Within DFT-LDA, trigonal SrZnSbH (No. 156) is found to have a volume of 19.7 A^3/atom.